{"formula": "AlMn", "sg": "Pm-3m", "case": "under biaxial strain of +2% in the (111) plane, other dimensions fixed", "experiment": "unstrained AlMn (τ, P4/mmm): ordered moment 1.94 μB (for Mn)", "xc": "LDA", "density of states within about 0.2 eV of the Fermi level [states/eV per atom]": 1.098, "mean Fermi velocity [10⁵ m/s]": 2.560, "spin polarisation near the Fermi level [%]": -82.66, "largest spin moment on one atom [μB]": 1.800, "energy relative to the unstrained cell [meV/atom]": 12.53, "mean in-plane stress, positive in tension [GPa]": 7.964}
{"formula": "HfIn3N4", "sg": "Pm-3m", "xc": "rVV10", "density of states within about 0.2 eV of the Fermi level [states/eV per atom]": 0.279}
{"formula": "CrB-type ScSi", "sg": "Cmcm", "xc": "GGA-PBEsol", "density of states within about 0.2 eV of the Fermi level [states/eV per atom]": 0.520, "mean Fermi velocity [10⁵ m/s]": 4.217, "Drude plasma energy (mean over directions) [eV]": 3.926, "resistivity times mean free path, ρλ (mean over directions) [10⁻¹⁶ Ω m²]": 14.61}
{"formula": "Cu3Au-type Ir3Ti", "case": "under biaxial strain of +2% in the (111) plane, other dimensions fixed", "xc": "MS2", "density of states within about 0.2 eV of the Fermi level [states/eV per atom]": 0.697, "mean Fermi velocity [10⁵ m/s]": 4.577, "energy relative to the unstrained cell [meV/atom]": 28.15, "mean in-plane stress, positive in tension [GPa]": 14.95}
{"formula": "Pt2La2SbP", "sg": "P3m1", "xc": "HSE", "density of states within about 0.2 eV of the Fermi level [states/eV per atom]": 0.336}
{"formula": "A15 V3Sn", "sg": "Pm-3n", "case": "-1% uniaxial strain along [110]", "xc": "HSE", "density of states within about 0.2 eV of the Fermi level [states/eV per atom]": 0.810, "energy relative to the unstrained cell [meV/atom]": 0.048, "uniaxial stress, positive in tension [GPa]": -0.357}
{"formula": "NiRh4", "sg": "Immm", "xc": "HSE", "density of states within about 0.2 eV of the Fermi level [states/eV per atom]": 0.906, "shear modulus (Hill average) [GPa]": 132.1, "Young's modulus (Hill average) [GPa]": 341.4, "Poisson's ratio (Hill average)": 0.293, "longitudinal speed of sound in a polycrystal [km/s]": 6.116, "transverse speed of sound in a polycrystal [km/s]": 3.312}
{"formula": "MoInZn2", "sg": "P4/mmm", "xc": "HSE", "density of states within about 0.2 eV of the Fermi level [states/eV per atom]": 0.499}